Computed values

formula, case, method, contribution of aluminum 3p atomic orbitals to the molecular orbital that loses an electron on vertical ionization [%], contribution of aluminum 3s atomic orbitals to the molecular orbital that loses an electron on vertical ionization [%], contribution of hydrogen 1s atomic orbitals to the molecular orbital that loses an electron on vertical ionization [%], ionized-orbital character not attributable to occupied free-atom shells (vertical ionization) [%], hole-orbital RMS radius (vertical ionisation) [Å]
gaseous AlH(NH2), name: amidohydridoaluminium, ωB97M-V//ωB97X-D3(BJ), 43, 32, 13, 6, 1.7
gaseous AlH2(PH3), name: dihydrido(phosphine)aluminium, ωB97M-V//ωB97X-D3(BJ), 57, 17, 13, 8, 1.9